{"compound": "gaseous CHF2CF2CH2F", "system": "name: 1,1,2,2,3-pentafluoropropane", "method": "G0W0@ωB97X-D3(BJ)//ωB97X-D3(BJ)", "remark": "not checked against measurements", "binding energy of occupied level 17, counted from the highest, with levels of like energy grouped [eV]": 40.0}